Computed values

According to PBE, CdSSeZn in I212121 has a mean distance from Se to its 4 nearest neighbours of 2.579 Å.
According to PBE, Cd10SSeTe8 in Cm has a mean distance from Se to its 4 nearest neighbours of 2.763 Å and a mean distance from S to its 4 nearest neighbours of 2.669 Å.
At the PBEsol level, Mg5HgSSe5 in Cm shows a mean distance from Se to its 4 nearest neighbours of 2.584 Å.
At the PBE level, Be3ZnSTe2Se in Cm shows a mean distance from Se to its 4 nearest neighbours of 2.347 Å and a mean distance from Te to its 4 nearest neighbours of 2.468 Å.
According to PBE, Fe8SSeTe6 in Amm2 has a mean distance from Se to its 4 nearest neighbours of 2.405 Å.
According to LDA, MgCd4ZnSe3S3 in Pm has a mean distance from Se to its 4 nearest neighbours of 2.553 Å and a mean distance from S to its 4 nearest neighbours of 2.470 Å.
At the r2SCAN level, lithium selenate (Li2SeO4) in P21/c shows a mean distance from Se to its 4 nearest neighbours of 1.643 Å.
According to PBEsol, Mg2Hg2Se3S in Fmm2 has a mean distance from Se to its 4 nearest neighbours of 2.612 Å.
According to PBEsol, SSeTe4Zn6 in C2 has a mean distance from Se to its 4 nearest neighbours of 2.479 Å and a mean distance from S to its 4 nearest neighbours of 2.374 Å.
At the PBE level, Cd3HgSSe3 in Pm shows a mean distance from Se to its 4 nearest neighbours of 2.683 Å and a mean distance from S to its 4 nearest neighbours of 2.587 Å.
At the PBE level, Cd3CoSeS3 in Amm2 shows a mean distance from Se to its 4 nearest neighbours of 2.607 Å.
At the PBE level, Ag2In2S3Se in C2 shows a mean distance from Se to its 4 nearest neighbours of 2.658 Å and a mean distance from S to its 4 nearest neighbours of 2.542 Å.